lone tungsten adatom on monolayer MoS₂ by r2SCAN+rVV10 → closest S separation at the diffusion saddle point (lowest-barrier hop) 2.43 Å, height h at the TS of the most favorable hop, above the top atom of the clean surface 1.84 Å, q_Bader(TS), lowest-barrier hop 0.59 e, size of the adatom's Hirshfeld spin moment at the activated state of the easiest hop 4.43 μB